First-principles data

a substrate-free ZrO2 film with a thickness of 5 cation layers, cut parallel to the (111) plane of the polar Pca21 crystal (polar axis c, at -3% biaxial strain, with 1 × (OH⁻ added on the positive face and H⁺ added on the negative face) per 43 Å² cell) was studied in one-shot HSE06 on r2SCAN+rVV10 orbitals and geometries (remark: not checked against measurements; sensitive to the arrangement of H; the k-mesh can miss a band edge), where its electron affinity of the P+ face measured from the bulk EC equals 1.71 eV and its electron affinity E_vac − EC (bulk EC, surface with negative bound polarization charge) equals 1.80 eV.
polar o-HfO2 (110) (bulk Pmn2_1, free-standing slab, 5 cation layers) (indexed on a 3.4 × 5.1 × 3.8 Å cell, at +3% biaxial strain, bare) was studied in r2SCAN+rVV10 (remark: not checked against measurements; the k-mesh can miss a band edge), where its electron affinity measured from the bulk EC to the mean of the two surface vacuum levels equals 3.17 eV.
a free-standing (-101) film of 8 cation layers cut from monoclinic (P21/c) Hf0.5Zr0.5O2 (Hf and Zr in alternate planes, at +1.5% biaxial strain, bare) was studied in one-shot HSE06 on r2SCAN+rVV10 orbitals and geometries (remark: not checked against measurements; the k-mesh can miss a band edge), where its electron affinity measured from the bulk EC to the mean of the two surface vacuum levels equals 1.80 eV.
an unsupported (-201) thin film of β-phase (C2/m) Ga2O3 with a thickness of 6 cation layers (indexed on a 12.2 × 3.0 × 5.8 Å cell, 2×1 cell, with 4 H2O taken up on each face per 45 Å² cell) was studied in one-shot HSE06 on r2SCAN+rVV10 orbitals and geometries (remark: not checked against measurements; some molecules are loosely bound and turn easily; sensitive to the arrangement of H; the k-mesh can miss a band edge), where its electron affinity measured from the bulk EC to the mean of the two surface vacuum levels equals 3.83 eV.
Within r2SCAN+rVV10, a substrate-free ultrathin film of anatase-type TiO2 (parent space group I41/amd, (101) orientation, 4 cation layers) (2×1 cell, with 4 HF taken up on each face per 39 Å² cell) (remark: not checked against measurements; some molecules are loosely bound and turn easily; sensitive to the arrangement of H; the k-mesh can miss a band edge) is found to have an electron affinity from the bulk band edge for the surface with the higher vacuum level of 6.26 eV and an E_vac − E_CBM(bulk) at the face with the lower vacuum level of 5.79 eV.